When a t-ZrO2 (110) slab in vacuum (P42/nmc, 2 cation layers) (hkl for a 3.6 × 3.6 × 5.2 Å cell, adsorbate-free, in-plane cell optimized, areas quoted as cleaved) is calculated with LDA on r²SCAN+rVV10 geometries (remark: not checked against measurements), the energy of the crystal that it was cut from relative to the bulk monoclinic (P21/c) phase is 54.7 meV per cation.
When a (111) slab in vacuum with 5 cation layers cut from bulk rhombohedral HfO2 (space group R3) (indexed on a 5.1 × 5.1 × 5.1 Å cell, with 2 × (O replaced by 2 F) on each face per 44 Å² cell, faces named by its polarization as cut) is calculated with LDA on r²SCAN+rVV10 geometries (remark: not checked against measurements), the energy of the crystal that it was cut from relative to the bulk monoclinic (P21/c) phase is 182.9 meV per cation.
We ran one-shot HSE06 on r²SCAN+rVV10 orbitals and geometries on a t-Hf0.5Zr0.5O2 (100) slab in vacuum (P42/nmc, 8 cation layers) (indices defined for lattice constants 3.6, 3.6, 5.2 Å, hafnium and zirconium occupying alternate planes, double-sided adsorption with 1 NH3 per side in a 37 Å² cell) (remark: not checked against measurements) and found that its energy of the crystal that it was cut from relative to the bulk monoclinic (P21/c) phase is 125.5 meV per cation.